Within DFT (r2SCAN), layered hexagonal (held flat) AlN with Ca on 8.33% of the cation sites and Zr on 8.33% of the cation sites (clamped to the wurtzite phase's (0001) plane at -3% biaxial strain, one quasi-random Al40Ca4Zr4N48 cell) (remark: not checked against measurements) is found to have a lattice constant a of 3.114 Å and a lattice constant c of 5.125 Å. Within transition-state theory on RPBE//r2SCAN+rVV10, the reaction GeCl3* → GeCl2* + Cl* (decomposition of an adsorbed fragment; the group's Cl moves to a surface Ge atom that is two bonds from its site, and its Ge atom bonds to a surface Ge atom that is two bonds from its site) at the two atoms of one dimer (Ge-GeCl3 and Ge-Cl) on otherwise unpassivated Ge(001)-(2×1) (2.56 nm² surface cell) (remark: r2SCAN+rVV10 missed its lab check on barriers; a higher saddle may lie on the way; a state with two lone dangling bonds may have a lower, spin-polarized form; other bonds change too) is found to have a log10 of the rate constant of crossing the barrier in s⁻¹ (300 °C) of 7.0, a log10 of the rate constant of crossing the barrier in s⁻¹ (400 °C) of 7.9 and a log10 of the rate constant of crossing the barrier in s⁻¹ (500 °C) of 8.6. Within PBEsol on HSE06 geometries, a nearest-neighbor B$_{Si}$–Ni$_{i}$ pair in c-Si (charge 0, spin 1/2, about Cs symmetry, nucleus: Si with 4 Si at 2.36 to 2.44 Å and 1 Ni at 2.44 Å, 2.44 Å from the atom with the most spin, mean of 2 alike) (remark: another electronic state than HSE06's; the isotropic part lacks core polarization) is found to have an isotropic ²⁹Si hyperfine coupling a of -3.50 MHz and an axial ²⁹Si hyperfine coupling b (A∥ = a + 2b) of -3.18 MHz. cyclo[C(CH$_2$CH$_3$)(SiI$_3$)CHCHCHCH] on NiSi(010) with mixed Ni–Si termination (cell axes ordered b < a < c) was studied in rev-vdW-DF2, where its zero-point energy change on adsorption equals 0 eV, its net Bader charge on the adsorbate equals -1.29 e, its work function change on adsorption (one adsorbate per 1.73 nm²) equals -0.12 eV and its highest harmonic wavenumber of the adsorbate equals 3089 cm-1. the Co(0001)/w-ZnO(0001)/Co(0001) junction in short circuit (8 cation layers, hexagonal close-packed Co strained to fit the film, sharp single-domain model) was studied in PBEsol on r2SCAN+rVV10 geometries (remark: the same calculation in HSE06 missed its lab check; an electrode reconstructed; carriers spilled into the film in r2SCAN+rVV10, so barriers and fields reflect a pinned band edge, not the interface), where its electron barrier (interface that the polarization points away from) equals -0.76 eV, its electron barrier (interface that the polarization points toward) equals -0.04 eV, its hole barrier (interface that the polarization points away from) equals 1.46 eV and its hole barrier (interface that the polarization points toward) equals 0.75 eV. the reaction 3 Pt(s) + Al(CH3)3(g) → Pt3Al(s) + 3/4 C(s) + 9/4 CH4(g) was studied in rev-vdW-DF2 (remark: this method missed its lab check, putting depositions too far uphill), where its electronic reaction energy equals -4.06 eV, its reaction free energy with each gas at 1 bar (200 °C) equals -4.38 eV, its reaction free energy with each gas at 1 bar (300 °C) equals -4.45 eV and its reaction free energy with each gas at 1 bar (400 °C) equals -4.52 eV. A nearest-neighbor Mg$_{Si}$–Sc$_{Si}$ pair in 4H-SiC (4H polytype, charge +1, spin 2, on the hexagonal site of Si and the quasi-cubic site of Si, about Cs symmetry, nucleus: C with 4 Si at 1.87 to 1.90 Å, 2.8 Å from the atom with the most spin, mean of 2 alike) was studied in hybrid DFT (HSE06) (remark: the ground state is unsure), where its principal ¹³C hyperfine value (smallest in size) equals 2.50 MHz, its principal ¹³C hyperfine value (middle in size) equals 2.66 MHz, its principal ¹³C hyperfine value (largest in size) equals 8.05 MHz and its core-polarization part of the isotropic ¹³C hyperfine coupling equals -2.00 MHz. Within RPBE on rescaled r2SCAN geometries, cleavage through a sheet of interstitial B in the (100) plane of Cu [Fm$\bar{3}$m, No. 225] (boron sheet concentration 3.92/nm², equivalent to 1 in every 4 primitive planar cells, neutral supercell, split at an interlayer distance of 1.79 Å) (remark: not checked against measurements) is found to have a change in the rigid work of separation per B atom (from the pure crystal's) of -0.47 eV, a peak traction (in rigid separation, estimated at r2SCAN's peak opening) of 17.7 GPa and a relative change in the peak traction (from the pure crystal's, estimated at r2SCAN's peak opening) of -2.8 %. the reaction cyclo[CH(CH2CH3)CH2CH2CH2CH2]* → cyclo[C(CH2CH3)CH2CH2CH2CH2]* + H* on Ir(100) was studied in RPBE//rev-vdW-DF2 (remark: the reactant is unbound in this method, so this means little), where its activation barrier from the adsorbed reactant equals 1.04 eV. Within r2SCAN with half a core hole, an O atom (neighbours In at 2.06 Å (which has 6 O), In at 2.08 Å (5 O), In at 2.14 Å (6 O); 3.62 Å from the defect) at an O vacancy (charge 0; the missing O was bonded to 4 Zn; nearest metals Zn at 1.5 Å, Zn at 1.6 Å, Zn at 1.7 Å, Zn at 2.9 Å and Zn at 3.2 Å) in amorphous InGaZnO_x (In/Ga/Zn molar ratio 5/1/6) (remark: such values missed their lab check; a learned potential made the glass) is found to have a shift of the onset of the O K-edge absorption (relative to the same atom without the defect) of -0.49 eV and a shift of the centroid of the O K-edge absorption (relative to the same atom without the defect) of 0.10 eV. the decomposition Al(N(CH$_3$)$_2$)2(EtCp)(a) → Al(N(CH$_3$)$_2$)2(a) + EtCp(a) on the (100) facet of NiAl, Al-terminated was studied in r2SCAN+rVV10//rev-vdW-DF2 (remark: this method puts whole depositions too far uphill; an adsorbate's ring lies on the surface, and has nearly left its metal), where its reaction energy (each species adsorbed separately) equals -0.59 eV. An In atom (bonded to 6 O; 2.89 Å from the defect) at interstitial H (charge -1; as a hydroxyl; nearest metals In at 2.5 Å, In at 2.6 Å, In at 2.8 Å, In at 2.9 Å and In at 3.0 Å) in amorphous In2O3 was studied in LAK on r2SCAN geometries (remark: such values missed their lab check, which had only other elements; a learned potential made the glass; it may ionize in a larger cell; metals trap two of the electrons, and in HSE06 such forms are almost never as stable as charge +1; includes a lasting rearrangement of the glass), where its quadrupole coupling C_Q of ¹¹⁵In equals -109 MHz. the protolysis reaction Sn(CH$_3$)$_4$(g) + CH$_3$C(O)OH(g) → Sn(CH$_3$C(O)O)(CH$_3$)$_3$(g) + CH$_4$(g) was studied in r2SCAN-D4//ωB97X-D3(BJ) (remark: the same calculation in ωB97M-V missed its lab check on activation energies), where its activation enthalpy at 298 K (from separated reactants, singlet path) equals 78.1 kJ/mol. Within r2SCAN+rVV10, the reaction Ag* + Cl* + HBr(g) → AgBr* + HCl(g) at a top Ag atom (originally bonded to 4 Cl) on AgCl(100) (1.81 nm² surface cell) (remark: not checked against measurements; the whole slab distorted, so it may not be the real surface) is found to have a reaction energy of the ligand's uptake of -0.34 eV. A nearest-neighbor Si$_{Y}$–H$_{i}$ pair in cubic Y$_2$O$_3$ [Ia$\bar{3}$, No. 206] (charge 0, C3 symmetry, local vibrational mode: the highest of 4, mainly a stretch of Si-H) was studied in DFT (r2SCAN) (remark: the structure may be metastable in r2SCAN), where its share of the mode's kinetic energy (on the defect's H) equals 0.97, its share of the mode's kinetic energy (on the defect's Si) equals 0.03 and its angle of the motion from a ⟨111⟩ direction (for the defect's H) equals 0 degrees. Within HSE06 on r2SCAN geometries, an O atom (bonded to 2 In and 1 Ga; 3.51 Å from the defect) at interstitial H (charge -1; as H on metal; nearest metals In at 1.8 Å, In at 2.2 Å, In at 2.5 Å, Ga at 3.0 Å and Ga at 3.2 Å) in amorphous In-Ga oxide (In:Ga = 1:1) (remark: such values missed their lab check; a learned potential made the glass; usually not the lowest form at this charge) is found to have a quadrupole coupling C_Q of ¹⁷O of 4.79 MHz. the activated complex in the gas-phase protolytic reaction between WCl$_2$I$_3$ and HI that yields WClI$_4$ and HCl (on the S = 1/2 spin surface) was studied in ωB97X-D3(BJ), where its H-Cl distance (forming bond) equals 1.70 Å and its H-Cl Mayer bond order (forming bond) equals 0.31. HCl* + O* → OH* + Cl* on the mixed silicon–titanium-terminated (0001) surface of Ti$_5$Si$_3$ was studied in harmonic transition-state theory on optB88-vdW//rev-vdW-DF2 (remark: the same calculation in rev-vdW-DF2 missed its lab check on barriers; the program warned about an electronic state), where its log10 of the backward rate constant in s⁻¹ (300 °C, per site at unit coverages) equals 1.2. One impact of a neutral 25 eV Ar atom on one-layer-thick 2D MoS$_2$ (incidence 0° from the normal, target 0.1 Å from the outermost atom, S, straight path 0.10 Å from S at the top and 1.73 Å from Mo located 1.6 Å below the top, T$_{slab}$ = 0 K) was studied in PBEsol on r2SCAN geometries (remark: not checked against measurements; one trajectory, not a mean), where its lasting energy change (of the relaxed slab and whatever left it, at rest, over the untouched slab and the free projectile) equals 6.39 eV. Within RPBE//rev-vdW-DF2, CH$_3$CHCH on η2-CuAl(001), Al/Cu termination, axes chosen so that b < c < a (remark: the same calculation in rev-vdW-DF2 missed its lab check) is found to have a formation energy (against CH4(g) and H2(g)) of 3.29 eV. Within optB88-vdW//rev-vdW-DF2, the reaction SiHCl3* → SiCl3* + H* on Si-terminated CoSi2(111) precovered with 16.1 Si per nm² (1.12 nm² cell) (remark: the same calculation in rev-vdW-DF2 missed its lab check on clean surfaces' barriers) is found to have an activation barrier from the adsorbed reactant of 0.69 eV, an energy of the transition state relative to the gas-phase reactant of 0.23 eV and an energy of the transition state less that on the clean surface, both relative to the gas of 0.03 eV. A nearest-neighbor O$_{N}$–V$_{Ga}$ pair in alpha-GaN (total magnetic moment 2 μB for q = 0 and 1 μB for q = -1) was studied in DD-r2SCAN (remark: the spin is unsure), where its transition level above valence band (0/-1) equals 1.73 eV and its transition level below conduction band (0/-1) equals 1.96 eV. Within TASK on r2SCAN+rVV10 geometries, 2H-WS$_2$ (P63/mmc) substitutionally doped with selenium to 7.7×10²⁰ cm⁻³ (2.08% of the sulfur sites) (bulk layered structure, periodically repeated neutral impurities, r2SCAN+rVV10 lattice of the pure host, spin-orbit coupling not included) (remark: not checked against measurements) is found to have a band velocity relative to the undoped band's (corrected for the array's band folding, conduction band, at the level that one electron per dopant would reach) of 1, a spectral weight kept by the unfolded band (conduction band, at the level that one electron per dopant would reach) of 97 %, a share of the band on Se (conduction band, at the level that one electron per dopant would reach) of 0.7 % and a share of the band on the replaced atom before doping (conduction band, at the level that one electron per dopant would reach) of 0.5 %. Within HSE06 on r2SCAN geometries, an O atom (bonded to 2 In and 1 Ga; 1.52 Å from the defect) at interstitial H (charge +1; as a hydroxyl; nearest metals Ga at 2.3 Å, Ga at 2.5 Å, In at 2.8 Å, Ga at 2.8 Å and In at 3.3 Å) in amorphous In-Ga-O with In:Ga = 1:5 (remark: such values missed their lab check; a learned potential made the glass; includes a lasting rearrangement of the glass) is found to have a quadrupole coupling C_Q of ¹⁷O of -3.26 MHz. Within r2SCAN+rVV10, MoCl$_5$ adsorbed on an amorphous Al$_2$O$_3$ surface carrying 7.2 F per nm² (not dissociated, surface concentration 0.90E14 cm-2) (remark: not checked against measurements; one small patch, and a learned potential made the glass; the surface is metastable, as it has a lower form; at best metastable, as a reacted form is lower in r2SCAN+rVV10) is found to have an adsorption energy (negative if bound) of -1.47 eV. Within DFT (r2SCAN), In at the Mo/TiN coincidence phase boundary, (110) plane of Mo against the Ti-terminated (111) plane of TiN (one solute per 0.98 nm² of interface, lattice-matched at 14:13 surface cells with a 0.8° twist, mismatch strain of 0.2% and -2.7% taken up by TiN) (remark: not checked against measurements; an idealized interface, with no sites tried inside the TiN) is found to have a segregation energy from a substitutional site in bulk Mo (negative if bound) (most stable site) of -0.61 eV. A Ga atom (bonded to 4 O at 1.80 to 1.87 Å) in amorphous Ga-Zn oxide (Ga:Zn = 5:1) (defect-free, quenched sample 6) was studied in r2SCAN with semicore states (remark: such values missed their lab check; a learned potential made the glass), where its quadrupole coupling C_Q of ⁷¹Ga equals -17.0 MHz. Within DFT (r2SCAN), an extra W atom in hydrogenated amorphous silicon carbonitride (SiCN:H) with 21% H (charge 0, mean over cells) (remark: the glass is a bond-switching model) is found to have a Bader charge of W (at the transition state of migration) of 1.01 e, a net spin moment (at the transition state of migration) of 1 μB, a distance from W to its nearest atom (at the transition state of migration) of 2.04 Å and a strain energy of the glass (at the transition state of migration) of 5.56 eV. the gas-phase protolysis MoO2(acac)2 + HCOOH → MoO2(HCOO)(acac) + Hacac (Hacac: acetylacetone (enol), acac: acetylacetonate) was studied in transition-state theory with Eckart tunneling on r2SCAN-D4//ωB97X-D3(BJ) (remark: the same calculation in ωB97M-V missed its lab check on rates; overstated, as the saddle lies below the reactants), where its log10 of the rate constant in cm³ molecule⁻¹ s⁻¹ (100 °C, high-pressure limit) equals -13.0, its log10 of the rate constant in cm³ molecule⁻¹ s⁻¹ (200 °C, high-pressure limit) equals -13.4, its log10 of the rate constant in cm³ molecule⁻¹ s⁻¹ (300 °C, high-pressure limit) equals -13.7 and its log10 of the rate constant in cm³ molecule⁻¹ s⁻¹ (400 °C, high-pressure limit) equals -13.8. Ta(CH$_3$)$_3$Cl$_2$* dissociation to Ta(CH$_3$)$_3$Cl* + Cl* over Si-precovered, Si-terminated TaSi$_2$(10$\bar{1}$2) (11.8 adatoms/nm²) (surface cell area 1.53 nm²) was studied in RPBE//rev-vdW-DF2 (remark: no saddle, as the path falls straight to the products; the top lies below the separated reactants or products), where its energy of the proposed path's top relative to the gas-phase reactant equals 0.36 eV. Within r2SCAN-D4/SMD//B3LYP-D4, aq. H$_2$O$_2$ oxidation of Si(OH)F$_2$-GeH$_3$ (Si-Ge bond, SiGe cluster model) (explicit solvation by 3 extra waters, 1 molar etchant, oxidation in more than one elementary step) (remark: this method missed its lab check; in ωB97M-V/SMD it lies below a neighboring minimum, so is no barrier from that side) is found to have a Gibbs energy of the first transition state relative to the separated reactants (Si-O forms and H transfer, 25 °C) of 26.5 kJ/mol. Within transition-state theory on RPBE, an isolated tungsten adatom on the (0001) surface of titanium subjected to 1.5% tensile biaxial strain (remark: not checked against measurements; functionals disagree on its spin; the prefactor is assumed, and may be tenfold off; only a scale, as the barrier is under 3 kT) is found to have a rate per path of hopping in the easiest direction (400 °C) of 9.5e+11 s⁻¹.